Relaxed structures from a DFT study of Mn on Al's site in Al7BN8 (Cm)

They can include metastable forms and reference structures, such as a clean host or a free molecule. Learned potentials proposed many of the starting structures, and made any amorphous part.

A periodic cell (Al41B6MnN48, charge -3, atomic moments summing to 3.1 μB), relaxed in r2SCAN with forces of up to 0.38 eV/Å left:
96
Lattice="9.7657 0 0.0055 4.8829 -9.1373 0.0027 -0.0177 0 -10.5579" pbc="T T T"
Al 14.598 -9.112 -10.472
Al 5.02 -6.108 -10.523
Al 9.771 -6.099 -10.545
N 12.903 -6.103 -10.523
Al 4.877 -3.043 -10.545
N 8.012 -3.044 -10.533
Al 9.89 -3.037 -10.518
N 3.159 -0.014 -10.531
Al 5.035 -0.002 -10.543
N 5.585 -7.624 -9.74
N 10.394 -7.596 -9.662
N 5.52 -1.55 -9.653
Al 7.399 -7.655 -9.613
Al 12.32 -7.638 -9.583
Al 2.486 -4.615 -9.625
N 10.368 -4.593 -9.629
N 5.483 -4.54 -9.638
Al 7.363 -4.54 -9.638
Al 2.498 -1.49 -9.621
Al 7.413 -1.515 -9.62
N 10.39 -1.513 -9.628
Mn 4.668 -7.881 -7.861
Al 5.03 -1.52 -7.856
N 8.019 -7.755 -7.789
Al 9.965 -7.604 -7.843
N 3.005 -4.616 -7.794
Al 4.923 -4.631 -7.847
N 7.888 -4.498 -7.804
Al 9.786 -4.504 -7.848
N 7.846 -1.815 -7.77
N 3.129 -1.413 -7.812
Al 9.754 -1.389 -7.845
N 12.495 -7.262 -7.741
Al 12.424 -9.101 -7.065
Al 7.341 -6.161 -6.994
N 5.518 -6.11 -6.986
N 10.502 -5.989 -6.97
B 12.128 -6.016 -6.989
N 5.678 -3.089 -7.006
B 7.305 -3.094 -7.023
Al 2.476 -2.989 -6.991
N 10.393 -2.988 -7.005
B 2.552 -0.007 -7
N 5.625 -0.014 -6.994
N 1.041 -0.094 -6.949
N 7.857 -3.079 -5.376
Al 5.007 -9.12 -5.331
N 7.953 -9.136 -5.342
Al 4.861 -6.112 -5.303
N 12.724 -6.048 -5.348
Al 4.991 -3.06 -5.266
Al 9.754 -3.022 -5.285
Al 4.947 -0.001 -5.291
N 7.988 -6.102 -5.239
Al 9.855 -6.066 -5.241
N 3.112 -3.031 -5.246
N 8.001 -0.005 -5.229
Al 7.377 -7.602 -4.362
N 10.382 -7.616 -4.355
Al 12.263 -7.631 -4.385
Al 7.356 -4.61 -4.365
Al 2.484 -4.523 -4.352
Al 2.493 -1.531 -4.367
N 5.502 -1.52 -4.357
Al 7.38 -1.508 -4.391
N 5.498 -7.601 -4.35
N 5.477 -4.597 -4.347
N 10.365 -4.521 -4.338
N 10.379 -1.531 -4.348
Al 4.959 -7.639 -2.573
Al 9.837 -7.603 -2.583
Al 4.953 -4.562 -2.575
Al 9.834 -4.572 -2.567
Al 4.949 -1.538 -2.589
Al 9.833 -1.503 -2.576
N 7.92 -1.426 -2.552
N 12.805 -7.73 -2.541
N 7.922 -7.493 -2.509
N 7.92 -4.696 -2.515
N 3.035 -4.437 -2.504
N 3.035 -1.65 -2.513
N 5.693 -0.003 -1.772
B 7.34 -0.011 -1.752
N 5.713 -6.083 -1.746
B 7.346 -6.092 -1.703
N 10.433 -6.089 -1.718
Al 12.278 -6.107 -1.685
B 2.46 -3.051 -1.703
N 5.543 -3.045 -1.715
Al 7.387 -3.041 -1.698
N 10.589 -3.045 -1.725
N 0.652 -0.011 -1.7
Al 2.49 -0.001 -1.674
N 7.84 -0.02 -0.25
N 7.897 -6.082 -0.126
N 2.994 -3.052 -0.118

A periodic cell (Al41B6MnN48, charge -3, atomic moments summing to 4.4 μB), relaxed in r2SCAN with forces of up to 0.41 eV/Å left:
96
Lattice="9.7657 0 0.0055 4.8829 -9.1373 0.0027 -0.0177 0 -10.5579" pbc="T T T"
Al 14.605 -9.131 -10.51
Al 4.997 -6.105 -10.529
Al 9.765 -6.095 -10.548
N 12.882 -6.14 -10.505
Al 4.882 -3.04 -10.541
N 8 -2.997 -10.508
Al 9.874 -3.039 -10.517
N 3.153 -0.014 -10.535
Al 5.034 -0.003 -10.542
N 5.572 -7.632 -9.765
N 10.358 -7.588 -9.652
Al 7.395 -7.651 -9.627
Al 2.488 -4.63 -9.629
N 10.367 -4.593 -9.632
N 5.48 -4.544 -9.636
Al 7.364 -4.515 -9.633
Al 2.504 -1.496 -9.628
N 5.501 -1.549 -9.645
N 10.4 -1.518 -9.639
Al 7.413 -1.408 -9.557
Al 12.287 -7.724 -9.544
Mn 4.783 -7.766 -7.874
Al 9.797 -4.523 -7.851
Al 5.002 -1.52 -7.855
Al 9.762 -1.449 -7.865
N 7.96 -7.761 -7.781
Al 9.904 -7.613 -7.845
N 3.009 -4.619 -7.795
Al 4.927 -4.606 -7.844
N 7.902 -4.505 -7.801
N 3.093 -1.41 -7.8
N 12.567 -7.256 -7.707
N 7.876 -1.854 -7.71
Al 12.332 -9.116 -7.197
Al 7.358 -6.139 -6.977
N 5.547 -6.049 -6.953
N 10.508 -6.013 -6.976
B 12.148 -6.009 -6.982
N 5.681 -3.077 -7
B 7.324 -3.111 -6.993
Al 2.48 -3.003 -6.983
N 10.404 -3.014 -7
B 2.497 -0.026 -6.989
N 5.563 -0.01 -6.99
N 0.968 -0.119 -6.934
N 7.863 -3.092 -5.361
N 12.909 -9.136 -5.334
Al 4.867 -6.092 -5.287
N 12.731 -6.04 -5.349
Al 5.001 -3.056 -5.26
Al 9.758 -3.04 -5.283
Al 0.139 -0.001 -5.286
N 3.039 -0.005 -5.343
Al 4.92 -0.002 -5.287
N 8.002 -6.099 -5.226
Al 9.868 -6.074 -5.239
N 3.12 -3.037 -5.24
N 5.501 -7.594 -4.351
Al 7.379 -7.596 -4.358
N 10.389 -7.627 -4.362
Al 12.272 -7.642 -4.43
Al 2.496 -1.544 -4.358
N 5.51 -1.509 -4.363
Al 7.393 -1.492 -4.433
N 5.481 -4.589 -4.328
Al 7.36 -4.61 -4.346
Al 2.488 -4.525 -4.34
N 10.372 -4.531 -4.33
N 10.383 -1.552 -4.341
N 12.809 -7.726 -2.585
Al 4.958 -7.634 -2.577
Al 9.845 -7.604 -2.586
Al 4.954 -4.555 -2.559
Al 9.837 -4.575 -2.559
Al 4.963 -1.534 -2.589
Al 9.835 -1.51 -2.576
N 7.925 -1.418 -2.588
N 7.927 -7.49 -2.51
N 7.922 -4.687 -2.499
N 3.037 -4.443 -2.494
N 3.046 -1.655 -2.514
N 5.698 0.001 -1.775
B 7.359 -0.003 -1.782
N 5.711 -6.083 -1.744
B 7.347 -6.081 -1.698
N 10.436 -6.093 -1.717
Al 12.281 -6.126 -1.68
B 2.465 -3.057 -1.697
N 5.549 -3.038 -1.71
Al 7.392 -3.015 -1.683
N 10.59 -3.047 -1.72
N 0.665 -0.011 -1.719
Al 2.502 -0.003 -1.684
N 7.865 -0.004 -0.315
N 7.888 -6.07 -0.125
N 2.996 -3.061 -0.119

A periodic cell (Al41B6MnN48, charge -1, atomic moments summing to 4.5 μB), relaxed in r2SCAN with forces of up to 0.25 eV/Å left:
96
Lattice="9.7657 0 0.0055 4.8829 -9.1373 0.0027 -0.0177 0 -10.5579" pbc="T T T"
Al 5.008 -6.091 -10.543
N 12.891 -6.085 -10.535
Al 4.869 -3.042 -10.55
N 8.011 -3.044 -10.532
Al 9.888 -3.047 -10.528
N 3.135 -0.01 -10.537
Al 5.003 -0.001 -10.537
N 5.533 -7.64 -9.761
N 10.348 -7.586 -9.65
Al 7.368 -7.651 -9.638
Al 12.231 -7.567 -9.643
Al 2.486 -4.601 -9.642
N 10.37 -4.595 -9.633
N 5.483 -4.537 -9.638
Al 7.363 -4.537 -9.641
Al 2.49 -1.491 -9.639
N 5.499 -1.545 -9.639
Al 7.377 -1.55 -9.643
N 10.374 -1.502 -9.634
Al 9.845 -7.625 -7.853
Al 4.945 -4.585 -7.851
Al 9.817 -4.553 -7.856
Al 4.96 -1.516 -7.859
N 7.928 -7.753 -7.791
Mn 4.868 -7.678 -7.84
N 12.597 -7.44 -7.79
N 3.021 -4.693 -7.805
N 7.914 -4.434 -7.805
N 7.92 -1.64 -7.797
Al 9.848 -1.53 -7.845
N 3.062 -1.426 -7.806
Al 12.248 -9.119 -6.978
Al 7.376 -6.102 -6.978
N 10.538 -6.068 -7
B 12.165 -6.102 -7.015
Al 2.498 -3.053 -6.986
N 10.422 -3.059 -6.991
N 5.709 -3.034 -7.016
B 7.333 -3.042 -7.004
B 2.467 -0.036 -6.979
N 5.525 -0.01 -6.983
N 5.568 -6.012 -6.943
N 0.915 -0.126 -6.941
N 12.736 -6.091 -5.383
N 7.867 -3.046 -5.395
N 3.008 -0.008 -5.365
N 12.91 -9.136 -5.254
Al 4.876 -6.087 -5.279
N 3.137 -3.047 -5.255
Al 5.017 -3.045 -5.261
Al 9.766 -3.049 -5.276
Al 0.147 -0.006 -5.257
Al 4.889 -0.003 -5.265
N 8.021 -6.093 -5.242
Al 9.889 -6.089 -5.246
N 5.501 -7.589 -4.351
Al 7.381 -7.585 -4.363
Al 12.269 -7.643 -4.363
Al 7.372 -4.601 -4.369
Al 2.5 -4.541 -4.368
Al 2.498 -1.559 -4.362
Al 7.389 -1.491 -4.368
N 10.389 -7.638 -4.348
N 5.494 -4.582 -4.342
N 10.384 -4.542 -4.346
N 10.382 -1.563 -4.339
N 5.51 -1.502 -4.35
Al 4.966 -7.626 -2.575
Al 9.843 -7.603 -2.574
Al 9.842 -4.577 -2.574
Al 4.959 -4.549 -2.574
Al 4.962 -1.532 -2.577
Al 9.842 -1.52 -2.574
N 12.811 -7.741 -2.514
N 7.927 -7.489 -2.514
N 7.926 -4.687 -2.521
N 3.041 -4.44 -2.518
N 3.046 -1.653 -2.518
N 7.927 -1.399 -2.518
N 5.714 -6.078 -1.751
N 10.597 -9.135 -1.734
B 12.229 -9.134 -1.709
B 7.341 -6.087 -1.714
N 10.432 -6.089 -1.716
Al 12.274 -6.091 -1.699
B 2.463 -3.048 -1.715
N 5.549 -3.039 -1.708
Al 7.389 -3.044 -1.699
N 10.596 -3.049 -1.727
N 0.667 -0.013 -1.735
Al 2.505 -0.002 -1.698
N 12.753 -9.133 -0.115
N 7.876 -6.081 -0.124
N 2.988 -3.046 -0.12
Al 4.896 -9.134 -0.006
Al 9.764 -6.087 0

A periodic cell (Al41B6MnN48, charge +1, atomic moments summing to 2.8 μB), relaxed in r2SCAN with forces of up to 0.14 eV/Å left:
96
Lattice="9.7657 0 0.0055 4.8829 -9.1373 0.0027 -0.0177 0 -10.5579" pbc="T T T"
Al 9.751 -6.092 -10.551
Al 4.99 -6.085 -10.544
N 12.884 -6.102 -10.528
N 8.005 -3.066 -10.534
Al 9.881 -3.051 -10.53
Al 4.859 -3.046 -10.545
N 3.13 -0.006 -10.532
Al 5.003 -0.008 -10.54
Al 12.257 -7.665 -9.777
N 5.507 -7.662 -9.696
Al 7.367 -1.573 -9.657
Al 7.408 -7.65 -9.641
N 10.389 -7.59 -9.634
Al 2.468 -4.619 -9.634
N 5.46 -4.553 -9.614
N 10.362 -4.597 -9.618
Al 7.352 -4.548 -9.643
Al 2.484 -1.487 -9.64
N 5.49 -1.549 -9.632
N 10.363 -1.497 -9.629
N 12.985 -7.945 -8.11
Mn 4.957 -7.676 -7.898
Al 9.886 -7.606 -7.85
Al 9.795 -4.517 -7.861
Al 4.97 -1.508 -7.857
Al 9.814 -1.534 -7.865
N 7.954 -7.733 -7.788
Al 4.942 -4.585 -7.838
N 7.894 -4.476 -7.793
N 7.904 -1.748 -7.795
N 3.056 -1.372 -7.791
N 3.001 -4.67 -7.729
B 7.397 -9.132 -6.976
N 10.454 -9.124 -6.989
N 5.53 -6.125 -6.97
Al 7.389 -6.114 -6.967
N 10.615 -6.02 -6.968
N 5.69 -3.059 -7.004
B 7.333 -3.075 -6.999
Al 2.491 -2.964 -6.953
N 10.421 -3.027 -6.983
Al 7.404 -0.114 -7.001
N 0.892 -0.014 -6.992
B 12.085 -5.677 -6.762
N 7.886 -9.123 -5.388
N 12.718 -6.014 -5.397
N 7.858 -3.051 -5.397
Al 9.779 -9.126 -5.268
N 12.907 -9.124 -5.274
Al 4.872 -6.078 -5.252
Al 9.753 -3.031 -5.264
Al 5.014 -9.121 -5.24
N 8.006 -6.085 -5.241
Al 9.864 -6.073 -5.208
N 3.131 -3.019 -5.236
Al 5.01 -3.035 -5.246
N 5.487 -7.573 -4.353
Al 7.375 -7.576 -4.351
N 10.38 -7.623 -4.354
Al 12.247 -7.637 -4.378
Al 7.369 -4.591 -4.355
N 5.501 -1.488 -4.356
Al 7.379 -1.491 -4.374
N 10.386 -1.534 -4.358
N 5.487 -4.584 -4.348
Al 2.483 -4.47 -4.303
N 10.374 -4.524 -4.334
Al 2.501 -1.528 -4.347
Al 4.95 -7.624 -2.574
Al 9.84 -7.604 -2.57
Al 4.961 -4.553 -2.564
Al 9.826 -4.575 -2.557
Al 4.955 -1.537 -2.575
Al 9.84 -1.515 -2.581
N 12.802 -7.727 -2.544
N 7.922 -7.488 -2.515
N 7.913 -4.702 -2.514
N 3.043 -4.43 -2.495
N 3.039 -1.651 -2.506
N 7.922 -1.414 -2.549
B 7.337 -0.04 -1.751
Al 7.387 -9.136 -1.695
N 5.707 -6.092 -1.733
B 7.339 -6.096 -1.718
N 10.426 -6.089 -1.708
Al 12.266 -6.087 -1.705
Al 7.383 -3.05 -1.703
B 2.453 -3.041 -1.702
N 5.543 -3.044 -1.702
N 10.59 -3.042 -1.724
N 0.665 -0.002 -1.733
N 5.703 -0.003 -1.747
N 7.864 -0.056 -0.218
N 7.868 -6.096 -0.112
N 2.978 -3.054 -0.091
Al 9.752 -0.032 -0.027

A periodic cell (Al41B6MnN48, charge +3, atomic moments summing to 1 μB), relaxed in r2SCAN with forces of up to 0.15 eV/Å left:
96
Lattice="9.7657 0 0.0055 4.8829 -9.1373 0.0027 -0.0177 0 -10.5579" pbc="T T T"
Al 9.753 -6.082 -10.55
Al 5.002 -6.064 -10.546
N 12.905 -6.095 -10.517
N 8.015 -3.07 -10.536
Al 9.891 -3.059 -10.544
N 3.139 -0.003 -10.531
Al 5.012 -0.011 -10.543
Al 12.25 -7.638 -9.793
Al 7.348 -1.588 -9.682
N 5.539 -7.672 -9.573
Al 7.475 -7.661 -9.623
N 10.399 -7.587 -9.627
Al 2.464 -4.605 -9.634
N 5.468 -4.55 -9.614
N 10.36 -4.597 -9.611
Al 7.357 -4.546 -9.646
N 5.482 -1.558 -9.643
Al 2.498 -1.479 -9.643
N 10.38 -1.504 -9.625
N 12.988 -7.831 -8.036
Mn 4.913 -7.698 -7.911
Al 4.915 -4.569 -7.86
Al 9.797 -4.519 -7.856
Al 9.729 -1.603 -7.912
Al 5.035 -1.524 -7.862
N 8.022 -7.762 -7.762
Al 9.962 -7.583 -7.839
N 7.879 -4.49 -7.785
N 7.858 -1.747 -7.819
N 3.09 -1.317 -7.767
N 2.994 -4.646 -7.725
N 5.383 -9.095 -7.08
N 5.459 -6.203 -7.052
B 7.828 -9.115 -6.984
N 10.479 -9.123 -6.987
Al 7.393 -6.137 -6.975
N 10.623 -6.006 -6.96
N 5.683 -3.085 -6.995
B 7.311 -3.098 -6.98
N 10.414 -3.009 -6.988
Al 7.42 -0.128 -6.964
Al 2.485 -2.938 -6.942
B 12.084 -5.648 -6.748
N 7.921 -9.115 -5.446
N 12.718 -6.01 -5.399
N 7.853 -3.047 -5.401
N 7.988 -6.086 -5.259
Al 9.749 -3.023 -5.262
Al 4.951 -9.114 -5.196
Al 9.842 -9.125 -5.244
N 12.865 -9.122 -5.234
Al 4.853 -6.09 -5.246
Al 9.854 -6.062 -5.203
N 3.125 -3.013 -5.237
Al 4.999 -3.044 -5.237
N 5.494 -7.58 -4.364
Al 7.382 -7.57 -4.356
Al 12.231 -7.62 -4.353
N 5.486 -4.603 -4.364
Al 7.368 -4.594 -4.355
Al 2.509 -1.525 -4.353
N 10.393 -1.513 -4.37
N 10.369 -7.607 -4.345
Al 2.476 -4.461 -4.296
N 10.367 -4.515 -4.336
N 5.494 -1.5 -4.347
Al 7.368 -1.504 -4.346
Al 4.951 -7.621 -2.572
Al 9.842 -7.597 -2.557
Al 4.962 -4.557 -2.569
Al 9.826 -4.574 -2.556
Al 4.954 -1.536 -2.565
Al 9.849 -1.508 -2.576
N 12.806 -7.724 -2.53
N 7.924 -7.488 -2.521
N 7.911 -4.714 -2.515
N 3.046 -4.423 -2.493
N 3.038 -1.637 -2.513
N 7.931 -1.406 -2.53
B 7.341 -0.028 -1.753
N 5.553 -9.125 -1.709
Al 7.394 -9.129 -1.696
N 5.713 -6.102 -1.722
B 7.342 -6.101 -1.729
N 10.432 -6.083 -1.698
Al 12.272 -6.076 -1.701
Al 7.387 -3.057 -1.703
B 2.452 -3.037 -1.71
N 5.547 -3.049 -1.709
N 10.596 -3.037 -1.733
N 5.715 0.001 -1.741
N 7.875 -0.045 -0.176
N 7.863 -6.11 -0.094
N 2.976 -3.047 -0.086
Al 4.87 -3.052 -0.003
Al 9.752 -0.063 -0.024

A periodic cell (Al41B6MnN48, charge +4), relaxed in r2SCAN with forces of up to 0.14 eV/Å left:
96
Lattice="9.7657 0 0.0055 4.8829 -9.1373 0.0027 -0.0177 0 -10.5579" pbc="T T T"
Al 5.002 -6.075 -10.535
N 12.884 -6.097 -10.533
Al 9.886 -3.067 -10.532
N 8.002 -3.043 -10.536
Al 0.071 -0.002 -10.54
N 3.157 -0.003 -10.481
Mn 4.906 -0.003 -10.522
N 10.316 -7.698 -9.709
Al 12.351 -7.604 -9.667
Al 7.469 -1.538 -9.669
N 5.435 -1.444 -9.713
N 5.487 -7.63 -9.629
Al 7.332 -7.566 -9.581
Al 2.477 -4.627 -9.624
N 10.361 -4.626 -9.629
N 5.479 -4.515 -9.633
Al 7.36 -4.515 -9.622
Al 2.45 -1.577 -9.581
N 10.37 -1.51 -9.627
N 7.918 -7.732 -7.798
Al 4.945 -7.605 -7.837
Al 9.807 -7.633 -7.781
N 12.778 -7.509 -7.828
N 3.023 -4.716 -7.796
Al 4.935 -4.584 -7.85
Al 9.819 -4.556 -7.846
N 7.906 -4.427 -7.793
N 7.895 -1.635 -7.83
Al 4.926 -1.507 -7.785
Al 9.829 -1.535 -7.835
N 3.037 -1.412 -7.8
N 5.537 -6.091 -6.999
Al 7.375 -6.064 -6.964
N 10.587 -6.104 -7.038
B 12.214 -6.086 -7
Al 2.491 -3.079 -6.967
B 7.329 -3.057 -7.003
N 5.704 -3.036 -7.04
N 10.418 -3.048 -6.995
N 0.825 -0.001 -7.02
B 2.435 -0.004 -6.981
N 5.539 -0.001 -6.985
Al 7.379 -0.003 -6.979
N 12.733 -6.104 -5.399
N 7.85 -3.039 -5.404
N 2.976 -0.004 -5.417
Al 4.868 -6.089 -5.283
N 8.035 -6.093 -5.253
Al 9.91 -6.093 -5.259
Al 5.028 -3.05 -5.261
Al 9.751 -3.054 -5.28
N 3.153 -3.05 -5.257
Al 0.126 -0.001 -5.262
Al 4.875 -0.001 -5.26
N 8.022 -0.003 -5.263
Al 12.277 -7.663 -4.37
N 5.492 -7.587 -4.365
Al 7.36 -7.581 -4.411
N 5.501 -4.596 -4.364
Al 7.38 -4.601 -4.373
Al 2.499 -4.54 -4.376
N 10.383 -4.547 -4.361
Al 2.474 -1.564 -4.415
N 10.373 -1.553 -4.365
Al 7.394 -1.481 -4.372
N 10.389 -7.653 -4.328
N 5.506 -1.488 -4.332
Al 5.045 -7.605 -2.587
Al 9.739 -7.506 -2.628
Al 4.96 -4.564 -2.6
Al 9.844 -4.577 -2.596
Al 4.854 -1.639 -2.633
Al 9.928 -1.538 -2.585
N 12.859 -7.798 -2.488
N 7.871 -7.469 -2.525
N 7.924 -4.695 -2.511
N 3.042 -4.452 -2.515
N 2.985 -1.679 -2.529
N 7.976 -1.345 -2.491
Al 2.524 -0.006 -1.76
N 5.712 -6.066 -1.726
B 7.316 -6.051 -1.723
N 10.44 -6.108 -1.722
Al 12.284 -6.105 -1.701
B 2.434 -3.09 -1.73
N 10.593 -3.074 -1.723
N 5.559 -3.034 -1.724
Al 7.402 -3.036 -1.704
N 0.701 -0.002 -1.705
B 7.873 -0.002 -1.736
N 5.226 -0.005 -1.59
N 7.942 -0.003 -0.179
N 7.858 -6.093 -0.111
N 2.977 -3.049 -0.113
Al 9.732 -6.04 -0.048
Al 4.85 -3.101 -0.049

A periodic cell (Al41B6MnN48, charge +4, atomic moments summing to 1.8 μB), relaxed in r2SCAN with forces of up to 0.10 eV/Å left:
96
Lattice="9.7657 0 0.0055 4.8829 -9.1373 0.0027 -0.0177 0 -10.5579" pbc="T T T"
Al 5.004 -6.079 -10.532
N 12.891 -6.1 -10.535
Al 9.888 -3.064 -10.53
N 8.008 -3.044 -10.537
Al 0.068 -0.002 -10.537
N 3.135 -0.003 -10.483
Mn 4.935 -0.001 -10.535
N 10.343 -7.671 -9.681
Al 12.324 -7.601 -9.672
N 5.462 -1.47 -9.686
Al 7.441 -1.543 -9.674
N 5.493 -7.63 -9.63
Al 7.35 -7.587 -9.602
Al 2.48 -4.623 -9.641
N 10.362 -4.626 -9.629
N 5.478 -4.516 -9.633
Al 7.363 -4.521 -9.636
Al 2.468 -1.556 -9.604
N 10.376 -1.511 -9.628
Al 4.945 -4.573 -7.856
Al 9.822 -4.566 -7.853
N 7.907 -7.734 -7.793
Al 4.949 -7.608 -7.849
Al 9.804 -7.636 -7.808
N 12.779 -7.506 -7.823
N 3.014 -4.718 -7.795
N 7.897 -4.429 -7.795
N 7.898 -1.641 -7.824
Al 4.921 -1.503 -7.813
Al 9.836 -1.532 -7.845
N 3.027 -1.412 -7.797
N 5.523 -6.088 -6.999
Al 7.374 -6.075 -6.969
N 10.58 -6.108 -7.032
B 12.218 -6.09 -7.003
Al 2.493 -3.06 -6.971
N 10.408 -3.057 -6.997
N 5.698 -3.032 -7.035
B 7.337 -3.047 -7.008
N 0.819 -0.002 -7.019
B 2.439 0.001 -6.987
N 5.531 -0.003 -6.988
Al 7.376 -0.001 -6.979
N 12.727 -6.107 -5.4
N 7.845 -3.039 -5.404
N 2.973 -0.004 -5.411
Al 4.876 -6.088 -5.278
N 8.024 -6.091 -5.255
Al 9.904 -6.096 -5.26
N 3.143 -3.05 -5.258
Al 9.76 -3.054 -5.276
Al 5.024 -3.045 -5.263
Al 0.125 -0.001 -5.264
Al 4.879 -0.002 -5.261
N 8.018 -0.003 -5.262
Al 12.271 -7.668 -4.359
N 5.49 -7.589 -4.366
Al 7.364 -7.579 -4.399
N 5.494 -4.593 -4.364
Al 7.382 -4.603 -4.365
N 10.382 -4.552 -4.361
Al 2.504 -4.536 -4.367
Al 2.478 -1.56 -4.403
N 10.37 -1.554 -4.364
Al 7.391 -1.474 -4.361
N 10.383 -7.648 -4.331
N 5.503 -1.494 -4.334
Al 5.049 -7.607 -2.58
Al 9.744 -7.509 -2.619
Al 4.965 -4.564 -2.588
Al 9.848 -4.579 -2.585
Al 4.859 -1.635 -2.622
Al 9.932 -1.536 -2.578
N 12.859 -7.798 -2.489
N 7.869 -7.464 -2.525
N 7.923 -4.689 -2.516
N 3.043 -4.457 -2.518
N 2.982 -1.682 -2.529
N 7.977 -1.347 -2.491
N 5.713 -6.068 -1.726
B 7.321 -6.055 -1.715
N 10.439 -6.102 -1.72
Al 12.282 -6.107 -1.697
B 2.438 -3.087 -1.721
N 10.595 -3.073 -1.724
N 5.556 -3.04 -1.721
Al 7.399 -3.036 -1.7
N 0.702 -0.002 -1.704
Al 2.534 -0.004 -1.736
B 7.872 -0.003 -1.735
N 5.208 -0.004 -1.643
N 7.936 -0.003 -0.18
N 7.861 -6.086 -0.114
N 2.977 -3.057 -0.116
Al 9.739 -6.057 -0.036
Al 4.854 -3.083 -0.038

A periodic cell (Al41B6MnN48, charge +2, atomic moments summing to 1.9 μB), relaxed in r2SCAN with forces of up to 0.22 eV/Å left:
96
Lattice="9.7657 0 0.0055 4.8829 -9.1373 0.0027 -0.0177 0 -10.5579" pbc="T T T"
Al -0.002 -0.002 -10.554
Al 5.011 -6.086 -10.538
N 12.892 -6.095 -10.531
Al 9.894 -3.054 -10.535
N 8.009 -3.048 -10.533
N 3.224 -0.002 -10.54
Mn 5.052 -0.003 -10.548
N 10.359 -7.637 -9.659
N 5.477 -1.506 -9.661
N 5.501 -7.645 -9.64
Al 7.37 -7.611 -9.623
Al 12.315 -7.586 -9.639
Al 2.481 -4.614 -9.636
N 10.365 -4.617 -9.631
N 5.482 -4.524 -9.634
Al 7.364 -4.53 -9.632
Al 7.432 -1.558 -9.64
Al 2.488 -1.531 -9.625
N 10.384 -1.495 -9.637
Al 4.955 -7.608 -7.85
Al 4.939 -4.583 -7.853
N 7.912 -7.74 -7.804
Al 9.806 -7.635 -7.806
N 12.793 -7.498 -7.805
N 3.025 -4.704 -7.8
Al 9.822 -4.558 -7.849
N 7.909 -4.44 -7.797
N 7.91 -1.646 -7.807
Al 4.924 -1.506 -7.809
Al 9.838 -1.534 -7.847
N 3.031 -1.403 -7.806
N 5.534 -6.093 -6.997
Al 7.372 -6.083 -6.975
N 10.582 -6.103 -7.029
B 12.216 -6.092 -6.996
Al 2.489 -3.06 -6.978
B 7.333 -3.052 -6.997
N 5.699 -3.037 -7.031
N 10.417 -3.049 -6.994
N 0.82 -0.001 -7.016
B 2.437 -0.003 -6.989
N 5.539 -0.001 -6.989
Al 7.382 -0.004 -6.974
N 12.734 -6.098 -5.4
N 7.851 -3.046 -5.402
N 2.973 -0.003 -5.408
Al 4.869 -6.094 -5.281
N 8.021 -6.096 -5.257
Al 9.896 -6.093 -5.257
N 3.139 -3.046 -5.26
Al 5.015 -3.048 -5.258
Al 9.752 -3.049 -5.277
Al 0.124 -0.002 -5.257
Al 4.871 -0.002 -5.268
N 8.016 -0.003 -5.254
Al 12.265 -7.653 -4.365
N 5.485 -7.59 -4.354
Al 7.362 -7.581 -4.383
N 5.495 -4.596 -4.365
Al 7.376 -4.605 -4.372
Al 2.494 -4.538 -4.376
N 10.379 -4.546 -4.363
Al 2.478 -1.562 -4.386
N 10.367 -1.551 -4.352
Al 7.382 -1.49 -4.367
N 10.38 -7.649 -4.343
N 5.497 -1.491 -4.345
Al 4.967 -7.626 -2.576
Al 9.8 -7.553 -2.601
Al 4.957 -4.566 -2.594
Al 9.839 -4.575 -2.591
Al 4.916 -1.589 -2.603
Al 9.851 -1.515 -2.574
N 12.8 -7.767 -2.5
N 7.911 -7.488 -2.524
N 7.92 -4.698 -2.519
N 3.038 -4.446 -2.522
N 3.026 -1.657 -2.527
N 7.919 -1.378 -2.502
Al 2.512 -0.003 -1.75
N 5.706 -6.088 -1.737
B 7.326 -6.08 -1.729
N 10.429 -6.092 -1.716
Al 12.272 -6.093 -1.7
B 2.442 -3.065 -1.732
Al 7.388 -3.051 -1.703
N 10.588 -3.052 -1.734
N 5.546 -3.049 -1.718
N 0.681 -0.002 -1.701
N 5.688 -0.002 -1.696
B 7.425 -0.004 -1.72
N 7.861 -6.092 -0.117
N 2.977 -3.051 -0.121
N 7.868 -0.004 -0.119
Al 9.738 -6.058 -0.031
Al 4.854 -3.083 -0.033
